Simulation summary

crystal & symmetry & case & expt. & method & remark & result \\
\hline
In4AlP3As2 & I-4m2 & - & - & r²SCAN & - & hole effective mass m$_h$* harmonically averaged over directions 0.171 m_e \\
Pd$_5$BiSe$_2$ & I4/mmm, no. 139 & 2D slab, layer number N = 1 & - & r²SCAN+SOC & doubtful: it includes the strain energy of another functional's geometry & formation energy from the elements -0.22 eV per atom \\
TaNb2Mn3 & P4/mmm & neutral H interstitial, 24-atom cell & - & r²SCAN & - & maximum atomic displacement in the host lattice 0.103 Å \\
Mg$_2$NiAg & Fm$\bar{3}$m, no. 225 & - & - & GGA-PBEsol & - & bulk modulus B 84 GPa \\
Au$_5$Sn$_4$ (101) surface & I4/m, no. 87 & 11.3 Å thick film & - & GGA-PBEsol & - & surface energy σ 0.54 J/m² \\
cobalt(II) tellurite & Pnma, no. 62 & - & - & HSE & not the ground state & volume per atom 12.1 Å³ per atom \\
La6Pt4NiAuIn6 & P-62m & - & - & AM05 & doubtful: it includes the strain energy of another functional's geometry & formation energy from the elements -0.85 eV per atom \\
TiMn$_2$Ga$_5$ & I4/mmm, no. 139 & - & - & MACE-MPA-0 (machine-learned potential) & - & min. optical phonon freq. at Γ (imag. as negative) 96.12 cm-1 \\
Cs$_2$AgAs & Cmcm, no. 63 & neutral point defect V$_\text{As}$, supercell size: 32 atoms, reference: pure elements & - & GGA-PBEsol & doubtful & ΔE$_f$ 2.71 eV \\
Ba2Pd3AgSb4 & P-4m2 & neutral Ba interstitial, 30-atom cell, from the pure elements & - & GGA-PBEsol & - & ΔE$_f$ 3.28 eV \\
Ba$_2$As (100) surface & I4/mmm, no. 139 & 7.4 Å thick film & - & HSEsol & - & calculated bandgap 0.00 eV \\
MgSnCoF$_6$ (11$\bar{2}$0) surface & P312, no. 149 & 10.6 Å thick film & - & WC & - & highest spin magnetic moment among all atomic sites 2.597 Bohr magnetons \\
Sn$_4$PtS$_3$Se$_7$ & Cm, no. 8 & 2D slab, N = 2 layers & - & rev-vdW-DF2 & - & hole effective mass m$_h$* harmonically averaged over directions 0.545 m_e \\
KNa2VO4 & I-42m & Hg substituting for Na, 1 in 8 & - & GGA-PBEsol & - & total spin moment m$_s$ of the cell 1 Bohr magnetons; highest spin magnetic moment among all atomic sites 0.229 Bohr magnetons \\
K2CdGeSeS3 & Cm & - & - & SCAN & doubtful: it includes the strain energy of another functional's geometry & formation energy from the elements -1.01 eV per atom \\
cubic perovskite strontium ferrate(IV) & Pm$\bar{3}$m, no. 221 & - & - & MVS & doubtful & electronic density of states near the Fermi level (within about 0.4 eV) 0.148 states/eV per atom; spin polarization near E$_F$ 28.39 % \\
BaGeAs$_2$O$_8$ & C2/m, no. 12 & neutral point defect V$_\text{As}$, supercell size: 36 atoms, reference: pure elements & - & HSE & doubtful: two programs disagree under PBEsol & ΔE$_f$ 9.47 eV \\
LaRhGa & P4/nmm & - & - & PBEsol+DMFT & - & highest long-lived on-site d-electron moment in the paramagnetic (PM) phase 0.016 Bohr magnetons; maximum short-time (τ = 0) d-shell moment 1.208 Bohr magnetons; mass enhancement factor 1.021 \\
MgHf$_2$O$_5$ (010) surface & Cmcm, no. 63 & 10.3 Å thick film & - & HSE06@PBE & - & calculated bandgap 5.13 eV \\
SrCaAs2P4 & P1 & - & - & HSE & - & volume per atom 22.5 Å³ per atom \\
CuTe$_2$Se$_2$ & P$\bar{1}$, no. 2 & neutral point defect V$_\text{Te}$, calculated in a cell of 30 atoms & - & r²SCAN & - & electronic density of states near the Fermi level (within about 0.4 eV) 0.413 states/eV per atom \\
Sn & Pa-3 & (110) surface, 8.5 Å film & bulk Sn (α (gray tin), Fd-3m): band gap 0.0 eV (zero-gap) & HSE & - & calculated bandgap 0.00 eV \\
Cd2Zn6SeS5Te2 & Cm & - & - & HSE & - & volume per atom 23.8 Å³ per atom \\
Mo$_3$Ru & Pm$\bar{3}$n, no. 223 & neutral point defect V$_\text{Mo}$, Ru-rich limit, 32-atom supercell & - & HSE & doubtful: it includes the strain energy of another functional's geometry & ΔE$_f$ 2.85 eV \\